{"formula": "AuSb2", "sg": "Pnnm", "xc": "r2SCAN meta-GGA", "density of states within about 0.4 eV of the Fermi level [states/eV per atom]": 0.403, "highest zone-centre vibration of the computed cell [cm⁻¹]": 163.4}